Simulation summary

1. Ca2Ni16Ga (R3m, #160): r2SCAN meta-GGA elastic shear modulus 77 GPa, Young modulus 197 GPa
2. Tl2InGaTe4 (I-42m, #121): r2SCAN+rVV10 elastic shear modulus 16 GPa, Young modulus 40 GPa